DFT results

compound, space group, method, remark, result
As1 Li1 O6 W1, "P42nm, #102", r2SCAN, -, hole self-trapping energy 0.38 eV; depth of the self-trapped hole's level 1.59 eV
Be1 N2 Si1, "Pmc21, #26", r2SCAN, -, hole self-trapping energy 0.14 eV; depth of the self-trapped hole's level 0.91 eV
B1 Be8 N4 O6 P1, "P21, #4", r2SCAN+rVV10, -, hole self-trapping energy 0.10 eV; depth of the self-trapped hole's level 1.03 eV
O2 Si1, "C2/m, #12", r2SCAN+rVV10, -, hole self-trapping energy 0.68 eV; depth of the self-trapped hole's level 2.13 eV
Al2 Ga1 N3, "Cmc21, #36", r2SCAN, no self-trapped carrier was found, hole self-trapping energy 0.00 eV
B1 Li1 S4 Zn2, "Pmc21, #26", r2SCAN, no self-trapped carrier was found, hole self-trapping energy 0.00 eV
O4 P1 Sb1, "P21/m, #11", r2SCAN+rVV10, -, hole self-trapping energy 0.49 eV; depth of the self-trapped hole's level 1.78 eV
LiAl2O2N, Cmc21, r2SCAN+rVV10, -, hole self-trapping energy 0.17 eV; depth of the self-trapped hole's level 1.49 eV